gaseous Ga(SiCl3)Cl2⁻, doublet, anion of: dichloro(trichlorosilyl)gallium by ωB97X-D3(BJ) -> Ga-Si distance 2.434 Å, Ga-Cl distance (center to ligand) 2.241 Å, Cl-Ga-Cl angle 108 degrees, Cl-Ga-Si angle 106 degrees
homogeneous gas-phase silylation step GaF₃ + SiH₄ → Ga(SiH₃)F₂ + HF by ωB97X-D3(BJ) -> Ga-Si distance (new bond in the first product) 2.37 Å, Ga-Si Mayer bond order (new bond in the first product) 0.96, Hirshfeld charge on the Ga in the first product 0.57 e, H-F distance (new bond in the second product) 0.93 Å, H-F Mayer bond order (new bond in the second product) 0.97